Within DFT (PBEsol), wurtzite Ga₀.₇₅Sc₀.₂₅N doped with 16.7% B on the cation sites (stress-free, one quasi-random Ga28Sc12B8N48 cell, uniform polarization reversal through the layered hexagonal structure) (remark: the same calculation in r2SCAN+rVV10 missed its lab check; real films switch at far lower fields) is found to have an intrinsic coercive field from the path's steepest slope (forward) of 27.6 MV/cm and an intrinsic coercive field from the path's steepest slope (backward) of 24.6 MV/cm.
Si₂H₆(ads) on TiSi₂(111) (C54 phase, Si-terminated, precovered with CH₃CH(CH₃)O at 4.4 × 10¹⁴ cm⁻²) (1.36 nm² cell) was studied in rev-vdW-DF2 (remark: the surface itself rearranges; the layer rearranges into a lower form than its reference; an adsorbed state may be short-lived; the search may have missed a lower arrangement of the layer), where its net Bader charge on the adsorbate equals 0.01 e, its work function change on adsorption equals 0.00 eV and its highest harmonic wavenumber of the adsorbate equals 2168 cm-1.
The recoil ejection of O from the surface of rearranged form of bare β-Ga2O3(010) (kick along the outward normal to the O atom, which has 2 O-Ga bonds to the surface and is outermost, 1.37 nm² cell at 0 K) was studied in HSE06 on r2SCAN geometries (remark: not checked against measurements), where its frozen-atom removal energy (to take neutral O far away with every atom frozen) equals 6.22 eV.
The C–C complex (C_{O}–C_{Si}) in α-quartz SiO₂ (charge +2, C1 symmetry, local vibrational mode: the highest of 4) was studied in HSE06 at r2SCAN's lattice (remark: its lab check passed, but had no case like this), where its harmonic wavenumber equals 1680 cm-1.
an antiparallel bilayer of PtS2 in AbC CbA stacking (under a vertical pressure of 2 GPa, sites lettered from the bottom, anions in capitals) was studied in HSE06-D3(BJ) on r2SCAN+rVV10 geometries (remark: not checked against measurements; sensitive to the layer spacing, which this method didn't relax), where its energy (enthalpy) relative to AbC AcB stacking equals 277.03 meV per unit cell.
the gas-phase reaction Mo(CF3)F5 → MoF5 + CF3 was studied in PBE0-D3(BJ), where its Mo-C distance to the leaving ligand in the reactant equals 2.222 Å, its total Wiberg-Mayer bond order to the leaving ligand equals 0.68, its relaxed force constant of the bond that breaks equals 190 N/m, its Bader charge on the leaving ligand in the reactant equals -0.19 e and its electronic dissociation energy to unrelaxed fragments equals 157 kJ/mol.
Mn at a substitutional site in Si (charge +1, spin 1, about Td symmetry, nucleus: Si with 3 Si at 2.35 Å and 1 Mn at 2.49 Å, 2.49 Å from the atom with the most spin, mean of 4 alike) was studied in DD-PBE0 on HSE06 geometries (remark: may be spin-contaminated), where its net spin on the atom (in its Voronoi cell) equals -0.189 electrons.
a freestanding (100)-oriented monoclinic Hf₀.₅Zr₀.₅O₂ (P21/c) thin film with a thickness of 8 cation layers (Hf and Zr in alternate planes, bare) was studied in r2SCAN+rVV10 (remark: not checked against measurements), where its surface stress along the cell's 5.21 Å edge (positive if tensile) equals 0.80 N/m, its surface stress perpendicular to the cell's 5.21 Å edge (positive if tensile) equals -0.52 N/m and its magnitude of the shear surface stress along the cell's 5.21 Å edge equals 0.01 N/m.
conversion of surface-bound cyclo[C(CHC)CCHCHCH] to cyclo[C(CHC)CCCHCH] by O adatoms, with OH* as co-product, on Rh(211) was studied in rev-vdW-DF2, where its C-H distance in the transition state (breaking bond) equals 1.40 Å, its H-O distance in the transition state (forming bond) equals 1.21 Å, its magnitude of the transition state's imaginary frequency (rigid slab) equals 1363 cm-1, its net Bader charge on the adsorbate in the transition state equals -1.37 e and its zero-point correction to the forward barrier equals -0.14 eV.
Within HSE06 on r2SCAN+rVV10 geometries, vacancy-compensated Gd-doped Hf₀.₅Zr₀.₅O₂ (monoclinic, P21/c) with 6.25% Gd on cation sites and 1.56% vacancies on O sites (clamped to the polar phase's (001) plane at +2% biaxial strain, in its own lowest orientation, one quasi-random Hf15Zr15Gd2O63 cell) (remark: not checked against measurements; 4f levels left out) is found to have a calculated band gap (counting any defect levels) of 5.3 eV.
Within ωB97M-V/SMD//B3LYP-D4, the aqueous cleavage of the Si-N bond of Si(OH)2-NH in the ring Si(OH)2NH(SiH2NH) (a cluster model of silicon nitride) by OH⁻ (3 further explicit waters, etchant at 1 mol/L, associative path) (remark: this method missed its lab check) is found to have a Gibbs energy of the reactant complex relative to the separated reactants (25 °C) of -0.7 kJ/mol, a Gibbs energy of the first transition state relative to the separated reactants (Si-O forms, 25 °C) of 41.2 kJ/mol, a Gibbs energy of the intermediate relative to the separated reactants (adduct, 25 °C) of -4.3 kJ/mol and a Gibbs energy of the product complex relative to the separated reactants (25 °C) of -107.5 kJ/mol.
An I substitutional on Te in α-As₂Te₃ (on the 4i site with 3 As neighbours at a mean 2.82 Å, with the pure elements as reservoirs) was studied in r2SCAN+rVV10 with HSE06 band edges (remark: a lower state may be missing; not checked against measurements), where its formation energy with Fermi level in mid gap equals 0.19 eV and its most stable charge with Fermi level in mid gap equals 1 e.
Within ωB97M-V/C-PCM//B3LYP-D4, the aqueous cleavage of the Si-O bond of SiF3-OGe(OH)3 (a cluster model of SiGe's oxide) by H3PO4 (3 further explicit waters, etchant at 1 mol/L, associative path) (remark: this method missed its lab check) is found to have a Gibbs energy of the reactant complex relative to the separated reactants (25 °C) of 14.2 kJ/mol, a Gibbs energy of the first intermediate relative to the separated reactants (adduct, 25 °C) of 15.4 kJ/mol, a Gibbs energy of the second transition state relative to the separated reactants (Si-O forms, 25 °C) of 27.8 kJ/mol, a Gibbs energy of the second intermediate relative to the separated reactants (adduct, 25 °C) of 14.1 kJ/mol, a Gibbs energy of the third transition state relative to the separated reactants (H transfer, 25 °C) of 34.9 kJ/mol and a Gibbs energy of the third intermediate relative to the separated reactants (adduct, 25 °C) of 24.3 kJ/mol.
The etch step (*Ge)2Si(OH)2 + H2O(g) → (*Ge)Si(OH)3 + *GeH (H2O breaking the Si-Ge back bond; once the site has reacted with 1 H2O) on Si₀.₅Ge₀.₅(100)-2×1 with one H saturating the dangling bond of each dimer atom (at the Si that starts bonded to O at 1.64, O at 1.65, Ge at 2.38 and Ge at 2.39 Å, whose 2.38 Å bond breaks, 1.22 nm² cell) was studied in transition-state theory on r2SCAN+rVV10 (remark: this method missed its lab check on barriers; one random arrangement of the alloy), where its log10 of the rate of crossing the barrier in s⁻¹ (from the gas at 1 Torr, per free site, 25 °C) equals -9.3, its log10 of the rate of crossing the barrier in s⁻¹ (from the gas at 1 Torr, per free site, 250 °C) equals -4.6, its log10 of the rate of crossing the barrier in s⁻¹ (from the gas at 1 Torr, per free site, 600 °C) equals -2.0, its log10 of the rate constant of crossing the barrier in s⁻¹ (from the adsorbed state, 25 °C) equals -6.4, its log10 of the rate constant of crossing the barrier in s⁻¹ (from the adsorbed state, 250 °C) equals 1.4 and its log10 of the rate constant of crossing the barrier in s⁻¹ (from the adsorbed state, 600 °C) equals 5.6.
Within HSE06-D3(BJ) on r2SCAN+rVV10 geometries, one H atom on free-standing monolayer h-BN with a divacancy (remark: r2SCAN+rVV10 missed the one such barrier measured; partly strain, at r2SCAN+rVV10's lattice constant) is found to have an energy relative to the free atom (at the transition state for passing through) of -5.10 eV, an energy relative to ½ H2 (at the transition state for passing through) of -2.84 eV and an energy relative to an adatom on the pristine sheet (at the transition state for passing through) of -5.07 eV.
The Ti–F complex (Ti_{Hf}–Fᵢ) in monoclinic HfO₂ (in its lowest form at each charge) was studied in HSE06 hybrid DFT (remark: the pair may not be bound; the supercell may bias an open shell's anisotropy; not checked against measurements), where its transition level above the valence band top at a hydrostatic volume change of -1.5% (-2/-3) equals 5.536 eV, its transition level above the valence band top at a hydrostatic volume change of +1.5% (-2/-3) equals 5.333 eV, its transition level above the valence band top at -2% biaxial strain in the (001) plane (-2/-3) equals 5.595 eV, its transition level above the valence band top at -1% strain under uniaxial stress along [100] (-2/-3) equals 5.502 eV and its transition level above the valence band top at +1% strain under uniaxial stress along [100] (-2/-3) equals 5.348 eV.
Within optB88-vdW//rev-vdW-DF2, CH₃C/W(110) (1.14 nm² cell) (remark: the surface itself rearranges; at best metastable in rev-vdW-DF2; a forced packing, past saturation) is found to have a mean formation energy per adsorbate (12.3 per nm², against CH4(g) and H2(g)) of 2.03 eV.
SiH₃N(C(CH₃)(NCH₃))(CH₃)* → SiH₂N(C(CH₃)(NCH₃))(CH₃)* + H* on the Co(0001) surface was studied in harmonic transition-state theory on RPBE//rev-vdW-DF2 (remark: it probably has a faster way to split; only an estimate, as no saddle converged; a reactant or product has no intact minimum), where its log10 of the backward rate constant in s⁻¹ (300 °C, per site at unit coverages) equals 3.9.
The reaction Mg-O + H2O → Mg-OH + H-O of one molecule with one Mg-O bond in vitreous MgAl₂O₄ (at one 2.05 Å bond picked as typical, with the attacked Mg bonded to 5 O, and the leaving O to 3 Al and 1 Mg at angles of 96°, 111° and 114° to the bond, before the molecule comes) was studied in r2SCAN+rVV10 (remark: a learned potential made the glass), where its Bader charge of the attacked Mg equals 1.69 e and its Bader charge of the leaving O equals -1.68 e.
the reaction AlH(iPr-amd)* → Al(iPr-amd)* + H* on Al/Ni-terminated NiAl(110) (iPr-amd: N,N'-diisopropylacetamidinate) was studied in harmonic transition-state theory on rev-vdW-DF2 (remark: this method missed its lab check on barriers), where its log10 of the forward rate constant in s⁻¹ (200 °C) equals 12.1, its log10 of the forward rate constant in s⁻¹ (300 °C) equals 12.3, its log10 of the forward rate constant in s⁻¹ (400 °C) equals 12.4 and its log10 of the backward rate constant in s⁻¹ (300 °C, per site at unit coverages) equals 11.4.
The ligand transfer F* + Hhfac → hfac* + HF, which hands hfac to a top Al atom (originally bonded to 5 F) on α-AlF₃(011̄2) at the pentacoordinated surface site (1.92 nm² cell) was studied in r2SCAN+rVV10, where its zero-point correction to the adsorption energy before reaction equals 0.01 eV and its zero-point correction to the reaction energy (from the separated reactants to the separated products) equals -0.10 eV.
The reaction C2H5O* + H2 → EtOH + H* at a full inhibitor layer of ethanol (bound by EtOH → C2H5O* + ½ H2; 5.7 per nm²) on clean Ru(0001) surface (1.57 nm² cell) was studied in r2SCAN+rVV10 (remark: this method missed its lab check on layers' densities and losses; a barrierless path may exist; a higher saddle may lie on the way), where its transition-state energy (relative to the separated reactants) equals -0.02 eV and its largest barrier from a minimum on the path itself equals 1.16 eV.
Within B3LYP-D4/C-PCM, the first transition state in the aqueous cleavage of the Si-N bond of Si(NH2)2(OH)-NHSiH3 (a cluster model of silicon nitride) by water (helped by F⁻) (3 further explicit waters, etchant at 1 mol/L, associative path; at this point: Si-O forms) is found to have a Si-N distance (bond to the leaving group) of 1.730 Å, a magnitude of the imaginary frequency of 136 cm-1, a Si-O distance (forming bond) of 2.400 Å and an angle between the forming bond and the bond to the leaving group of 82 degrees.
Within harmonic transition-state theory on rev-vdW-DF2, dissociation of adsorbed SiCl₂F into adsorbed SiCl₂ and an adsorbed F atom on Si-terminated IrSi(011) (axes b < a < c) (remark: this method missed its lab check on barriers) is found to have a log10 of the forward rate constant in s⁻¹ (200 °C) of 9.2, a log10 of the forward rate constant in s⁻¹ (300 °C) of 9.7, a log10 of the forward rate constant in s⁻¹ (400 °C) of 10.1 and a log10 of the backward rate constant in s⁻¹ (300 °C, per site at unit coverages) of 5.2.
the calcium–strontium neutral-atom pair in isolation (lowest electronic state found, relative to the separate atoms) was studied in scalar-relativistic PBE0 (remark: not checked against measurements), where its interaction energy (2 Å apart) equals 5.762 eV, its interaction energy (2.2 Å apart) equals 3.655 eV, its interaction energy (2.4 Å apart) equals 2.535 eV, its interaction energy (2.6 Å apart) equals 1.880 eV, its interaction energy (2.8 Å apart) equals 1.368 eV and its interaction energy (3 Å apart) equals 0.913 eV.
the loss of one O atom from adsorbed HCOO to the Ir(211) surface, leaving HCO* and O* was studied in RPBE//rev-vdW-DF2 (remark: not checked against measurements), where its reaction energy (each species adsorbed separately) equals 0.07 eV.
Within PBE0-D3(BJ)//ωB97X-D3(BJ), the gas-phase dissociative electron attachment e⁻ + Al(allyl)3 → Al(allyl)2⁻ + allyl (remark: not checked against measurements) is found to have a thermochemical threshold energy at 0 K of 1.35 eV.
Within rev-vdW-DF2, the surface reaction MoOCl₄(ads) + SiH₃(ads) → MoOCl₃(ads) + SiH₃Cl(ads) on Si-terminated Mo₃Si(110) (remark: further bonds break past the saddle) is found to have a Mo-Cl distance in the transition state (breaking bond) of 2.83 Å, a Cl-Si distance in the transition state (forming bond) of 2.59 Å, a magnitude of the transition state's imaginary frequency (rigid slab) of 181 cm-1, a net Bader charge on the adsorbate in the transition state of -1.70 e and a zero-point correction to the forward barrier of 0.00 eV.
Ga-substituted rutile TiO₂ (8-f.u. supercell, 2 Ga_Ti, 1 oxygen vacancy) (lowest arrangement found, (110) film at -2% biaxial strain, space group Cm, the ideal rutile cell's axes a ≤ b, single domain at 0 K and fixed strain) was studied in DFT (PBEsol) (remark: the same calculation in r2SCAN+rVV10 missed its lab check; for one orientation of the dopants; the cell is polar, so this may be a frozen ferroelectric's response; undoped rutile TiO2 comes out much too soft), where its mean static permittivity equals 70.5, its static permittivity normal to the film equals 132, its static permittivity along a equals 87.0, its static permittivity along b equals 87.0 and its static permittivity along c equals 37.4.
A Ga atom (bonded to 4 O; 3.52 Å from the defect) at an O vacancy holding two H (charge +2; as one H on metal and a hydroxyl; the missing O was bonded to 1 In, 1 Ga and 2 Zn; nearest metals Ga at 1.9 Å, Zn at 2.0 Å, Zn at 2.2 Å, In at 3.1 Å and Ga at 3.5 Å) in a-In–Ga–Zn–O with cation ratio In:Ga:Zn = 1:3:6 was studied in r2SCAN meta-GGA (remark: not checked against measurements; a learned potential made the glass; without the cell's charged background, about 0.2 eV higher per unit of positive charge; with the core hole its sign may differ), where its initial-state Ga 1s binding-energy shift (relative to its element's mean in the defect-free film) equals 0.38 eV and its initial-state Ga 1s binding-energy shift (relative to the same atom without the defect) equals 0.10 eV.
the aqueous cleavage of the Ge-H bond of Ge(SiH3)(OH)2-H (a cluster model of SiGe) by HF (3 further explicit waters, etchant at 1 mol/L, direct path with no adduct) was studied in B3LYP-D4/C-PCM (remark: this method missed its lab check; a lower path may exist; ωB97M-V's barriers for Ge and SiGe are far above those from measured etch rates), where its Gibbs energy rise at 25 °C (between the two points that set ωB97M-V's barrier) equals 114.0 kJ/mol.
Within rev-vdW-DF2//r2SCAN+rVV10, the etch step (*Ge)3Ge(OH) + HF(g) → (*Ge)2GeF(OH) + *GeH (HF breaking the Ge-Ge back bond) on H-terminated Ge(111) (one H per surface Ge atom) (1.25 nm² cell) (remark: r2SCAN+rVV10 missed its lab check on barriers) is found to have an activation barrier (from the adsorbed state) of 2.07 eV and a reverse barrier of 1.18 eV.